Simulation summary

Y3Rh2Ir in P-3m1 by r2SCAN -> field gradient Vzz (Ir) 0.44 ×10²¹ V/m², field gradient's asymmetry (Ir) 0.00, quadrupole coupling size (Ir) 8.70 MHz, highest NQR line (Ir) 4.35 MHz
CsAuI4O12 in P-1 by r2SCAN -> field gradient Vzz (Au) -3.94 ×10²¹ V/m², field gradient's asymmetry (Au) 0.63
La3AuGe2 in Pnma by r2SCAN -> field gradient Vzz (Au) 37.7 ×10²¹ V/m², field gradient's asymmetry (Au) 0.11, quadrupole coupling size (Au) 499 MHz, highest NQR line (Au) 250 MHz
MnPt3Sb8 in R-3 by r2SCAN -> field gradient Vzz (Pt) -5.65 ×10²¹ V/m², field gradient's asymmetry (Pt) 0.47
Sc4Rh3Pt in R-3m by r2SCAN -> field gradient Vzz (Pt) -0.08 ×10²¹ V/m², field gradient's asymmetry (Pt) 0.00
Rb5AuBr4 in I4/mmm by r²SCAN+rVV10 -> field gradient Vzz (Au) 0.03 ×10²¹ V/m², field gradient's asymmetry (Au) 0.00, quadrupole coupling size (Au) 0.396 MHz, highest NQR line (Au) 0.198 MHz
HgGa2Te3S in P1 by r²SCAN+rVV10 -> field gradient Vzz (Hg) 7.85 ×10²¹ V/m², field gradient's asymmetry (Hg) 0.96, quadrupole coupling size (Hg) 73.4 MHz, highest NQR line (Hg) 42.0 MHz
CaAu4Sb in F-43m by r2SCAN -> field gradient Vzz (Au) -26.4 ×10²¹ V/m², field gradient's asymmetry (Au) 0.00, quadrupole coupling size (Au) 349 MHz, highest NQR line (Au) 175 MHz